{"compound": "stannite Cu2CdGeTe4", "system": "uniaxial [001] strain of -1.6%", "method": "HSE", "calculated lowest direct band-gap energy E_dir [eV]": 0.722, "strain-induced change in total energy [meV/atom]": 0.864, "σ_uniaxial (tensile > 0) [GPa]": -0.589}